Within r²SCAN, rhombohedral Ba3PtO4 (space group No. 167) is found to have a volume of 19.1 Å³/atom.

Within OFR2, tetragonal LaPtPb2Si (space group No. 107) (uniaxial ε_[110] = +2.4%, ε⊥ = 0) is found to have a D(E) averaged from about 0.2 eV below to about 0.2 eV above EF of 0.312 states/eV per atom.